Calculated properties

compound  space group  system  expt.  theory  result
Mg2Ti4CN  P-3m1  on the lattice of Mg2Zr4CN  -  DFT-r2SCAN  density of states within about 0.2 eV of the Fermi level 0.819 states/eV per atom
Mo2AlN  #194  -1% biaxial strain in the (11-20) plane  -  WC  density of states within about 0.2 eV of the Fermi level 0.746 states/eV per atom
rock-salt zinc telluride  #225  -  -  AM05  density of states within about 0.2 eV of the Fermi level 0.486 states/eV per atom; mean Fermi velocity 6.270 10⁵ m/s
NiAs-type TiTe  P63/mmc  at 1.5 GPa  -  N12  density of states within about 0.2 eV of the Fermi level 0.533 states/eV per atom; mean Fermi velocity 2.235 10⁵ m/s
ordered In0.6Al0.4As  #166  -  -  DFT-r2SCAN  density of states within about 0.2 eV of the Fermi level 0.489 states/eV per atom
InMgSb  #160  -3.6% biaxial strain in the (0001) plane, other dimensions held  -  DFT-HSE06  density of states within about 0.2 eV of the Fermi level 0.281 states/eV per atom
AuGa  #11  on the lattice of AuAl  -  DFT-HSE06  density of states within about 0.2 eV of the Fermi level 0.226 states/eV per atom
FeIr4In3  #123  -1.2% biaxial strain in the (001) plane  -  DFT-PBEsol  density of states within about 0.2 eV of the Fermi level 0.514 states/eV per atom; spin polarisation near the Fermi level -12.86 %; largest spin moment on one atom 3.105 μB; orbital moment of the most magnetic element 0.137 μB; energy relative to the unstrained cell 3.160 meV/atom; mean in-plane stress, positive in tension -2.450 GPa
Fe3Al2Si  P-3m1  +1% biaxial strain in the (0001) plane  -  DFT-r2SCAN  density of states within about 0.2 eV of the Fermi level 0.784 states/eV per atom; spin polarisation near the Fermi level -66.56 %; largest spin moment on one atom 0.830 μB; energy relative to the unstrained cell 2.853 meV/atom; mean in-plane stress, positive in tension 4.001 GPa
LaRu2GeSi  #107  +2.25% biaxial strain in the (001) plane  -  WC  density of states within about 0.2 eV of the Fermi level 0.454 states/eV per atom
FeCo2Ni  #119  -  -  DFT-PBEsol  density of states within about 0.2 eV of the Fermi level 0.841 states/eV per atom; mean Fermi velocity 3.225 10⁵ m/s; spin polarisation near the Fermi level -55.80 %; shear modulus (Hill average) 108.0 GPa; Young's modulus (Hill average) 280.2 GPa; elastic constant C11 305.8 GPa
Ni5SnP  #123  -  -  DFT-PBEsol  density of states within about 0.2 eV of the Fermi level 0.592 states/eV per atom; shear modulus (Hill average) 68.75 GPa; Young's modulus (Hill average) 185.0 GPa; elastic constant C11 285.2 GPa; elastic constant C12 161.1 GPa; elastic constant C13 152.9 GPa
TiPdZn6  #12  on the lattice of TiPdAu6  -  MS-B86bl  density of states within about 0.2 eV of the Fermi level 0.650 states/eV per atom
HfNiGe2  Pmn21  -1.5% biaxial strain in the (100) plane  -  DFT-PBEsol  density of states within about 0.2 eV of the Fermi level 0.377 states/eV per atom; energy relative to the unstrained cell 4.278 meV/atom; mean in-plane stress, positive in tension -2.779 GPa
MnBi2FeO6  R-3  -  -  vdW-DF-C09  density of states within about 0.2 eV of the Fermi level 0.364 states/eV per atom; spin polarisation near the Fermi level -95.46 %; largest spin moment on one atom 3.450 μB
NpN (neptunium nitride)  #194  -  NpN (Fm-3m): ordered moment = 1.4 μB (for Np)  DFT-r2SCAN  density of states within about 0.2 eV of the Fermi level 0.615 states/eV per atom; mean Fermi velocity 1.869 10⁵ m/s; spin polarisation near the Fermi level 83.78 %; largest spin moment on one atom 3.984 μB